DFT results

| formula | space group | system | method | substitution energy [eV] |
|---|---|---|---|---|
| Ge3SSeTe | P3m1 | Al substituting for Ge (next to 3 S and 3 Se), 1 in 12 | LDA | -0.52 |
| C | - | substitutional B (B_C) in a sheet, on 1 of 32 sublattice sites | PET-OMat-S+D3(BJ) (machine-learned potential) | 0.95 |
| TiHfO₄ | P2₁2₁2, #18 | Nb-on-Ti substitution (Nb_Ti), on 1 of 4 sublattice sites | SevenNet-0 (machine-learned potential) | 1.61 |
| TiZr₃O₈ | Fmm2, #42 | Cl-on-O substitution (Cl_O) (3-fold site), on 1 of 16 sublattice sites | r²SCAN | 4.22 |